Q: What does GAM give for Ta3Ga2B2 (space group Immm) (remark: doubtful: the cell and its end members may not have kept one structure)?
A: The E_mix (ref. Ta3B4 and Ta3Ga4, both Immm) is 372.8 meV per atom.